With PBE, we obtain for akimotoite (MgSiO<sub>3</sub>) [No. 148] ((0001) in-plane biaxial strain of +1.5%) an energy relative to the unstrained structure of 6.522 meV per atom and a mean in-plane stress σ<sub>∥</sub> (positive = tensile) of 7.529 GPa.

With MACE-MPA-0 (machine-learned potential), we obtain for AlAgOSe [No. 160] (remark: doubtful: it includes the strain energy of another functional's geometry) a ΔH<sub>f</sub> of -1.12 eV/atom.